- Hf2TiS4Se2 (P3m1): SevenNet-l3i5+D3(BJ) (machine-learned potential) (remark: without LO-TO splitting) highest zone-center phonon frequency 349 cm-1